{"compound": "CdI2-type zirconium diselenide", "system": "Ho_Zr, growth conditions giving the lowest defect formation energy", "method": "r2SCAN+rVV10 with HSE06 band edges", "defect formation energy with EF halfway between the VBM and CBM [eV]": 0.55}
{"compound": "(110) tetragonal B₂Mg₂NiRh₅ surface", "space_group": "P4/mbm", "system": "terminated by half a plane of Ni, with MgRh₂ beneath", "method": "r2SCAN meta-GGA", "local magnetic moment of the topmost Ni atoms [μ_B]": 1.23}